DFT results

With r²SCAN, we obtain for an added Ti atom in a-Ni60Nb40 (atom relaxed after insertion at the largest voids, unweighted mean over sites) (remark: a learned potential made the glass) a Bader charge of Ti (at the easiest hop's saddle) of 1.18 e, a Bader volume of Ti (at the easiest hop's saddle) of 10.4 Å³, a magnetic moment of Ti (at the easiest hop's saddle) of 0 μB and a distance from Ti to its nearest atom (at the easiest hop's saddle) of 2.28 Å.

With r2SCAN+rVV10//rev-vdW-DF2, we obtain for the reaction CuI* → Cu* + I* on Al-terminated θ-CuAl2(001) precovered with 6.8 CH3 per nm² (1.46 nm² of surface per periodic cell) (remark: the same calculation in rev-vdW-DF2 missed its lab check on clean surfaces' barriers; the surface itself rearranges; the layer rearranges into a higher form than its reference, and a lower one may exist; no saddle, as the path falls straight to the products; the top lies below the separated reactants or products) an energy of the proposed path's top above the adsorbed reactant of -0.03 eV and an energy of the proposed path's top relative to the gas-phase reactant of -3.22 eV.

Calculations on migration of the gold interstitial in cubic boron nitride (path: the lowest for long-range travel, charge -1) with HSE06 (remark: not checked against measurements) yield a migration barrier of 5.88 eV, a migration volume (positive if pressure raises the barrier) of 2.4 Å³, a slope of the migration barrier with tensile biaxial strain in the (001) plane (minimum over orientations) of -208 meV/%, a slope of the migration barrier with tensile biaxial strain in the (001) plane (maximum over orientations) of 41 meV/%, a slope of the migration barrier with tensile strain under uniaxial stress along [110] (minimum over orientations) of -263 meV/% and a slope of the migration barrier with tensile strain under uniaxial stress along [110] (maximum over orientations) of 62 meV/%.

With PBEsol on r2SCAN+rVV10 geometries, we obtain for Gd_Hf–V_O complex at the 180° (100) domain wall in orthorhombic Pca2_1 HfO2 (tetragonal distortion reversed and polar layers not offset, charge +1, defect at fractional (0, 0, 0) and (0.25, -0.25, 0.25) of the non-polar parent cell, 3-coordinate O site, one defect per 51 Å² of wall, wall migrating with O moving across the cation plane) (remark: not checked against measurements) a barrier for the same area of wall without the defect of 0.103 eV.

Calculations on Mn_{Ge} in tetragonal germanium dioxide (charge -1, spin 2, about D2h symmetry, nucleus: O with 2 Ge at 1.81 Å and 1 Mn at 2.04 Å, 2.04 Å from the atom with the most spin, mean of 2 alike) with HSE06 yield a net p spin on the atom (in its PAW sphere) of 0.037 electrons.

Calculations on interstitial H near the interfaces of the ZrO2/SiO2/Si(001) structure (interface 2, first SiO2/ZrO2 contact, site 2.1 Å inside a-SiO2, coordinated by 1 O at q = +1, by 1 Zr at q = -1) with HSE06 (remark: one site in one model) yield a net spin moment (charge state 0) of 1 μB, an intrinsic atomic orbital (IAO) charge of the H atom (charge state 0) of 0.01 e and a largest Hirshfeld spin of one atom, on H (charge state 0) of 0.78 μB.

Calculations on Rh_{Nb} in B-niobium pentoxide with DD-RSH-CAM (remark: this charge state isn't settled) yield a distance from the Rh atom to its nearest neighbour, O (charge +4) of 1.76 Å and a displacement of the Rh atom from the lattice site (charge +4) of 0.59 Å.

With HISS + transition-state theory with a kT/h prefactor, we obtain for a near-interface O vacancy in the Al-doped HfO2/SiO2/Si(001) gate stack (0.8 Å into the amorphous SiO2 from interface 2, the first interface of SiO2 with HfO2, total charge 0, reaction: Si-Si + H2O → Si-OH + H-Si) (remark: one path at one site in one model; an end point may not be fully relaxed; may include a change elsewhere in the stack; not checked against measurements) a log10 of the zero-point-corrected forward rate per second (at 125 °C) of -8.0, a log10 of the zero-point-corrected forward rate per second (at 400 °C) of 0.8, a log10 of the zero-point-corrected reverse rate per second (at 125 °C) of -26.6 and a log10 of the zero-point-corrected reverse rate per second (at 400 °C) of -10.2.